According to HSE06 hybrid DFT, the (110) facet of HfAuIn (space group I4/mmm) (9.5 Å thin film) (remark: doubtful: it includes the strain energy of another functional's geometry) has a surface formation energy of 1.20 J m-2.
At the DFT-LDA level, the (100) facet of CaAuCuGe2 (space group I-4m2) (10.6 Å thin film) (remark: doubtful: it includes the strain energy of another functional's geometry) shows a surface formation energy of 1.28 J m-2.
According to DFT-LDA, the (10-10) facet of LiRhSe2 (space group P-3m1) (16.3 Å thin film) (remark: doubtful: it includes the strain energy of another functional's geometry) has a surface formation energy of 0.92 J m-2.
At the MS-PBEl level, the (11-20) facet of ordered YTe0.5S0.5 (space group R3m) (5.9 Å thin film) (remark: doubtful: it includes the strain energy of another functional's geometry) shows a surface formation energy of 0.86 J m-2.